Calculated properties

ωB97M-V//ωB97X-D3(BJ) gives gaseous Sb(SiH3)2 (name: bis(silyl)antimony) (remark: not checked against measurements) a vertical ionization energy of 8.20 eV, an adiabatic ionisation energy of 7.96 eV, an EA_vert of 1.87 eV, an AEA of 2.04 eV and a negative-ion vertical detachment energy of 2.19 eV.
ωB97M-V//r2SCAN+rVV10 predicts that SF₆ adsorption on clean Ia-3 Y₂O₃(111) (coverage 0.52 per nm², intact) (remark: not checked against measurements; at best metastable, as a reacted form is lower in r2SCAN+rVV10) has a binding energy to the surface (negative if bound) of -0.46 eV.
ωB97X-D3(BJ) predicts that gaseous NH2F⁺ (doublet, cation of: fluoroamine) has a distance from central N to ligand H of 1.030 Å, a N–F interatomic distance of 1.273 Å, a ∠F–N–H of 116 deg and a H-N-H bond angle of 129 deg.
r2SCAN+rVV10 gives the band of the symmetric N-H stretch of weakly hydrogen-bonded NH2 bonded to Si (4 modes per cell) at the reacting site after the step N-H* + MoF6 → N-MoF5* + HF on (0001) face of beta-Si₃N₄ carrying 6.0 NH₂ sites and 6.0 NH sites per nm² (1.5 nm² cell) (remark: such values missed their lab check in r2SCAN+rVV10; the product may have lower forms) a lowest harmonic frequency in the band of 3472 1/cm, a max. harmonic freq. in the band of 3542 1/cm, a harmonic frequency ω seen with the IR field perpendicular to the surface plane of 3497 1/cm and an IR frequency in the harmonic approximation, with the E-field along the surface of 3524 1/cm.
PBEsol ΔSCF on r2SCAN+rVV10 geometries predicts that an F atom (bonded to Mo, and to Ir of the surface; one of 2 alike) of intact adsorbed MoF6 on p(2×2)-O/Ir(111) (0.25 ML, fcc hollow) (coverage 0.98 per nm²) (remark: its lab check passed, but had no case like this; partly dissociated, with a bond stretched by over 18%; a bond of the surface opens) has a BE(F 1s) relative to the Fermi edge with single-line experimental calibration of 683.01 eV.
ωB97M(2)//PBE0-D3(BJ) gives the gas-phase reaction Zr(NMe2)3(iPr-amd) → Zr(NMe2)3 + iPr-amd (iPr-amd: N,N'-diisopropylacetamidinato) (remark: not checked against measurements) a bond dissociation energy at 298 K (as an enthalpy) of 462.3 kJ/mol.
HSE06 on r2SCAN geometries predicts that a Zn atom (bonded to 4 O; 3.54 Å from the defect) at interstitial H (charge -1; as H on metal; nearest metals Zn at 1.6 Å, In at 1.8 Å, Ga at 2.5 Å, Zn at 3.0 Å and In at 3.2 Å) in non-crystalline InGaZnO₄ formed by cooling at 270 kelvin per picosecond (remark: such values missed their lab check; a learned potential made the glass; usually not the lowest form at this charge) has a QCC C_Q for Zn-67 of 20.5 MHz.
transition-state theory on rev-vdW-DF2//r2SCAN+rVV10 gives dicarbonyl(cyclopentadienyl)(ethyl)ruthenium adsorbed on a full inhibitor layer of acetylacetone (enol) (bound by Hacac → C5H7O2* + ½ H2; 2.5 per nm²), less one molecule per cell, on bare Ru(0001) (1.57 nm² cell, gas at 10 Pa) (remark: not checked against measurements; it binds more strongly between the inhibitors; rates may be too high at low temperature; with estimated vibrations) a log10 of the equilibrium fractional coverage by the intact molecule at 250 °C, ignoring reactions of -7.7.
r2SCAN predicts that a Zn atom (bonded to 4 O at 1.93 to 2.01 Å) in amorphous gallium-zinc oxide (1:2 Ga:Zn) (defect-free, quenched sample 1) (remark: such values missed their lab check; a learned potential made the glass) has a QCC C_Q for Zn-67 of 24.8 MHz and a quadrupolar asymmetry parameter ηQ of 0.28.
HSE06 gives a V_O filled by one H in amorphous Ga-Zn-O, Ga:Zn = 5:1 (mean over 17 sites with 3 Ga around the site) (remark: a learned potential made the glass; not checked against measurements) an Ea,min of the single hop from H on metal to hydroxyl, q = +1 of 1.20 eV.
LC-ωPBE-D3(BJ)/SMD//B3LYP-D4 with no outer waters gives the aqueous conversion of [Ge(HO2)(OH)5]²⁻ (octahedral, singlet, ligand bound by 1 O, protonated at O) to [GeO(HO2)(OH)3]²⁻ (trigonal bipyramidal, singlet, ligand bound by 1 O, protonated at O) (balanced by liquid water; ligand, in any protonation state: peroxide) (remark: not checked against measurements) a ΔG°(25 °C) of 11.0 kJ/mol.
r2SCAN+rVV10 gives the reaction Al-N + NH3 → Al-NH2 + H-N of one molecule with one Al-N bond in a-AlN (at one 1.84 Å bond picked as typical, with the attacked Al bonded to 4 N, and the leaving N to 4 Al at angles of 85°, 126° and 129° to the bond, in the product) (remark: a learned potential made the glass; other bonds change too; the attacked bond doesn't fully break) a Bader charge on Al at the site of attack of 2.44 e, a Bader charge of the leaving nitrogen of -2.05 e, a Bader charge of the molecule-derived N of -1.59 e and an AIM charge on the hydrogen atom being transferred of 0.37 e.
optB88-vdW//rev-vdW-DF2 gives loss of one O atom from adsorbed CO₂ to the surface, forming CO* and O*, on Si-terminated TaSi₂(101̄2) (remark: the same calculation in rev-vdW-DF2 missed its lab check; the surface itself rearranges) an intrinsic activation energy of the surface step, from the adsorbed reactant of 0.42 eV.
HSE06 gives an interstitial lithium atom (Liᵢ) in alpha-aluminum(III) oxide in R3̄c (charge +1) an on-site force constant of Li along the softest direction of 5.6 eV/Å², a middle eigenvalue of the on-site force-constant matrix of Li of 5.6 eV/Å² and a Li self-force constant along the stiffest principal axis of 17.1 eV/Å².
r2SCAN+rVV10//rev-vdW-DF2 predicts that the reaction cyclo[CH(SiH)CHCHCHCH]* → (Cp)* + SiH* on Ru/Si-terminated CsCl-type RuSi(110) (remark: not checked against measurements) has a surface reaction energy ΔE, each adsorbate in its own cell of 0.54 eV.
transition-state theory on HSE06-D3(BJ)//r2SCAN+rVV10 predicts that HfCl4 adsorbed on a full inhibitor layer of trimethoxy(propyl)silane (bound by Si(nPr)(OMe)3 + H* → SiC5H13O2* + CH4O; 2.5 per nm²), less one molecule per cell, on amorphous HfO2 with 6.7 OH per nm² (1.19 nm² cell, gas at 10 Pa) (remark: not checked against measurements; one patch of a glass that a learned potential made; with estimated vibrations) has a log10 of the equilibrium fractional coverage by the intact molecule at 250 °C, ignoring reactions of 0.0.
rev-vdW-DF2 predicts that an ordered monolayer of the carboxylic acid C12H22O2 (R-COOH → RCOO* + ½ H2, R = undec-10-enyl) on bare (111)-oriented copper surface (5.21 molecules per nm², 2 per cell) (remark: this kind of calculation missed its lab check) has a monolayer thickness (top atom of the uncoated surface to top atom of the molecules, excluding H) of 15.1 Å.
r2SCAN-D4//ωB97X-D3(BJ) predicts that the gas-phase reaction WCl5 + SiF(OH)(OSiH3)2 → W(OSiF(OSiH3)2)Cl4 + HCl (second reactant: a molecular model of a silanol beside a fluoride; surface modeled: silica) (remark: not checked against measurements; strong spin-orbit coupling is left out) has an enthalpy of the doublet transition state relative to the separated reactants at 298 K of -15.0 kJ/mol.
r2SCAN predicts that tetragonal NbAl₃ (niobium trialuminide) in I4/mmm (D022 structure, in tension along [110], other stresses relaxed) (remark: not checked against measurements) has an ε_eng at peak tensile stress of 20 %.
PBEsol on HSE06 geometries gives the vacancy-magnesium pair (V_O–Mg_Si) in alpha-quartz silicon(IV) oxide (charge -1, spin 1/2, about C1 symmetry, nucleus: O with 2 Si at 1.62 Å, 1.62 Å from the atom with the most spin) an isotropic hyperfine interaction with the oxygen-17 nucleus of -82.8 MHz, an anisotropic part b of the ¹⁷O hyperfine interaction (A∥ = a_iso + 2b) of -6.67 MHz, a ¹⁷O quadrupolar coupling constant CQ of -5.35 MHz and an integrated spin magnetization in the atom's Voronoi volume of 0.051 electrons.
optB86b-vdW on r2SCAN geometries gives vacancy-mediated niobium self-diffusion in hexagonal NbN (niobium(III) nitride) in P6̄m2 (self-diffusion, rich limits set by the pure elements or spontaneous vacancies, ignoring other compounds) (remark: the same calculation in r2SCAN missed its lab check; diffusion in real samples may be far faster) a Nb-rich activation energy for diffusion via equilibrium vacancies of 6.82 eV and a N-rich activation energy for diffusion via equilibrium vacancies of 4.15 eV.
PBEsol on r2SCAN geometries gives the intrinsic stacking fault lying in the (111) plane of random substitutional fcc Au₀.₇₅Pt₀.₂₅ (without segregation) (remark: the same calculation in r2SCAN missed its lab check) a planar fault energy of 89.3 mJ/m².
HSE06 gives an interstitial H2 molecule in amorphous In-Ga-Zn oxide (In:Ga:Zn = 2:3:1) (mean over sites beside voids, Fermi level at the conduction band minimum, against H2 gas) (remark: a learned potential made the glass; not checked against measurements) a defect formation energy ΔEf (charge state 0, H₂ not dissociated) of 0.27 eV.
PBEsol predicts that polar orthorhombic (Pca21) Hf₀.₅Zr₀.₅O₂ with Sc on 6.25% of the cation sites and compensating vacancies on 1.56% of the O sites ((111) film at +2% biaxial strain, one quasi-random Hf15Zr15Sc2O63 cell, single domain, axis 1 the long one and 3 along the polarization as counted from fluorite) (remark: not checked against measurements) has a substrate-clamped piezoelectric constant d33,f in the out-of-plane direction of 0.53 pm/V.